First-principles data

[r²SCAN+rVV10] GaAl2P3 (Cmc21): mean atomic volume = 20.3 Å^3/atom